With DFT (PBEsol), we obtain for FeMn5Ni6 (space group C2/m) (remark: doubtful) a calculated density of 8.824 g/cm^3, an average nearest-neighbor distance of 2.454 Å, a lattice parameter a of 8.585 Å, a lattice parameter b of 4.957 Å, a unit-cell parameter c of 7.359 Å and a conventional-cell β of 124.9 degrees.